Computed values

Formula, System, Functional, Remark, Site spin magnetisation (Voronoi-cell integration) [electrons]
Si, "nearest-neighbor F_{i}–Zn_{Si} pair, charge +1, spin 1, about Cs symmetry, nucleus: Si with 3 Si at 2.32 to 2.34 Å and 1 Zn at 2.44 Å, with the most spin", PBEsol on HSE06 geometries, the ground state is unsure; not fully relaxed; sensitive to the k-mesh, 0.158
beta-CSi, "point defect N_{i}, 3C polytype, charge +2, spin 1/2, about C2v symmetry, nucleus: Si with 4 C at 1.84 to 1.89 Å, 2.65 Å from the atom with the most spin, mean of 2 alike", DD-PBE0 on HSE06 geometries, -, 0.058